First-principles data

At the r2SCAN+rVV10//rev-vdW-DF2 level, Ta(NH3)F4 adsorbed on the nitrogen-terminated (10-11) face of epsilon-phase TaN (remark: the same calculation in rev-vdW-DF2 missed its lab check) shows a ΔE_form (ref. Ta(s), HF(g), NH3(g), H2(g)) of -9.30 eV.

According to optB88-vdW//rev-vdW-DF2, surface-bound CH2CH on silicon-terminated NbSi2(10-12) (remark: the same calculation in rev-vdW-DF2 missed its lab check) has a ΔE_form (ref. CH4(g) and H2(g)) of 1.52 eV.

At the rev-vdW-DF2 level, CCO adsorbed on Mo(110) (remark: this method missed its lab check) shows an E_form (ref. CH4(g), H2O(g), H2(g)) of 1.95 eV.

At the DD-PBE0 level, an interstitial N2 molecule in amorphous In-Ga-Zn oxide (In:Ga:Zn = 2:1:2) (at a site beside a void where it rests at charge 0 as an N2 molecule, with N bonded to no metal, and N bonded to no metal, Fermi level at the conduction band minimum, against N2 gas) (remark: a learned potential made the glass; not checked against measurements; without dispersion; one site in one model) shows a defect formation energy E^f[X^q] for q = 0 of 1.20 eV.

According to optB88-vdW//rev-vdW-DF2, CH2CCCHCH2CHC/Ir(111) (remark: the same calculation in rev-vdW-DF2 missed its lab check) has a ΔE_form (ref. CH4(g) and H2(g)) of 6.26 eV.

According to optB88-vdW//rev-vdW-DF2, atomic H adsorbed on Ru(0001) precovered with 3.9 N per nm² (1.02 nm² cell) (remark: the same calculation in rev-vdW-DF2 missed its lab check on clean surfaces; the search may have missed a lower arrangement of the layer) has an energy of formation from H2(g) of -0.39 eV and a weakening of adsorption relative to the clean surface (positive if weaker) of 0.16 eV.

According to rev-vdW-DF2, Al(N(CH3)2) adsorbed on Al/Ni-terminated NiAl(110) precovered with 6.4 O per nm² (0.94 nm² cell) (remark: this method missed its lab check on clean surfaces; the search may have missed a lower arrangement of the layer) has a ΔE_form (ref. Al(s), CH4(g), NH3(g), H2(g)) of -0.08 eV and a weakening of adsorption relative to the clean surface (positive if weaker) of -0.73 eV.

At the rev-vdW-DF2 level, Mo(NH)I/β-Mo2N(001) (mixed Mo/N termination) (remark: this method missed its lab check; the program warned about an electronic state) shows a ΔE_form (ref. Mo(s), HI(g), NH3(g), H2(g)) of -1.88 eV.

At the optB88-vdW//rev-vdW-DF2 level, the Al(CH3CH(CH2)CH3)Cl surface species on IrAl(110) whose outermost layer consists of Al and Ir atoms (remark: the same calculation in rev-vdW-DF2 missed its lab check) shows a ΔE_form (ref. Al(s), CH4(g), HCl(g), H2(g)) of -0.87 eV.

At the rev-vdW-DF2 level, surface-bound CCCC on silicon-terminated TaSi2(10-12) (remark: this method missed its lab check) shows a ΔE_form (ref. CH4(g) and H2(g)) of 5.59 eV.

According to DFT (r2SCAN), interstitial C near the interface of SiO2 on 4H-SiC(1-100) (0.9 Å into the 4H-SiC from interface 1, bonded to 3 C at charge +2, bonded to 3 C + 1 Si at charge -4, Fermi level at the VBM of 4H-SiC, against graphite) (remark: one site in one model; includes a wider rearrangement of the stack; the defect moves or rebonds away from this site; not checked against measurements) has an E^f (q = +1) of 1.98 eV, an E^f (q = 0) of 3.21 eV and an E^f (q = -1) of 5.70 eV.

At the optB88-vdW//rev-vdW-DF2 level, cyclo-C(CCO)CCHCHCH_ads at the Rh(211) surface (remark: the same calculation in rev-vdW-DF2 missed its lab check) shows an E_form (ref. H2O(g), CH4(g), H2(g)) of 7.44 eV.

At the RPBE//rev-vdW-DF2 level, CoCl adsorbed on Si-terminated CoSi2(111) precovered with 2.7 Co per nm² (1.12 nm² cell) (remark: the same calculation in rev-vdW-DF2 missed its lab check on clean surfaces; the program warned about an electronic state) shows a formation energy E_f with respect to solid cobalt and gaseous HCl and H2 of -0.73 eV and a weakening of adsorption relative to the clean surface (positive if weaker) of 0.22 eV.

According to RPBE//rev-vdW-DF2, TiHF adsorbed on N/Ti-terminated TiN(100) (remark: the same calculation in rev-vdW-DF2 missed its lab check) has a reaction energy for formation from Ti(s) and HF(g) of -1.02 eV.

At the hybrid DFT (HSE06) level, a near-interface Si vacancy at SiO2 on Si(001) (model 3) (3.3 Å into the Si from interface 2, at a site bonded to 4 Si, Fermi level at the VBM of Si, against Si) (remark: one site in one model; a nearby site is lower; a lower state of another sort isn't counted; the defect moves or rebonds away from this site; not checked against measurements) shows an E^f (q = -2) of 5.19 eV.

According to DD-PBE0, interstitial O in amorphous InGaZnO4 (cooled at 270 K/ps) (at a site where it rests at charge 0 as a peroxide ion, with O bonded to Ga at 2.05 Å, and O bonded to Zn at 1.98 Å, In at 2.28 Å, In at 2.29 Å, Fermi level at the conduction band minimum, against ½O2) (remark: a learned potential made the glass; not checked against measurements, and a related check on crystals missed; one site in one model; includes a lasting rearrangement of the glass) has a defect formation energy E^f[X^q] for q = -2 of -1.92 eV.